DFT results

compound  system  method  remark  result
a free-standing (110) film of 6 cation layers cut from tetragonal (P42/nmc) ZrO2  indexed on a 3.6 × 3.6 × 5.2 Å cell, with 1 H2O taken up on each face per 26 Å² cell  r²SCAN+rVV10  this method missed its lab check; it may have no barrier to the lower form; only metastable  E_surf (mean of both faces, relative to the crystal and free H2O at 0 K) 0.94 J/m^2; E_ads per H₂O on the clean slab (negative if exothermic) -1.982 eV
a free-standing (011) film of 8 cation layers cut from monoclinic (P21/c) HfO2  with 1 × (O replaced by 2 F) on each face per 37 Å² cell  one-shot HSE06 on r²SCAN+rVV10 orbitals and geometries  not checked against measurements  E_surf (mean of both faces, relative to the crystal and free HF and H2O at 0 K) 0.20 J/m^2; energy above the monoclinic bulk (space group P21/c), with HF and H₂O referenced to the free molecules at 0 K 58.6 meV per cation; E(products) − E(reactants) per O replaced by 2 F when the clean slab reacts with HF and liberates H₂O -3.287 eV; ΔIP vs. bare film (bulk VBM reference, mean of both surfaces) 1.94 eV
a free-standing (001) film of 4 cation layers cut from polar orthorhombic (Pca21) Hf0.5Zr0.5O2  polar axis c, Hf and Zr in alternate planes, with 2 H2O taken up on each face and 1 × (H⁺ taken off on the positive face and H⁺ added on the negative face) per 26 Å² cell  one-shot HSE06 on r²SCAN+rVV10 orbitals and geometries  not checked against measurements  E_surf (mean of both faces, relative to the crystal and free H2O at 0 K) -0.10 J/m^2; formation energy relative to monoclinic P21/c bulk and gas-phase H₂O at 0 K 23.7 meV per cation; E(parent bulk) − E(monoclinic P21/c bulk) 66.7 meV per cation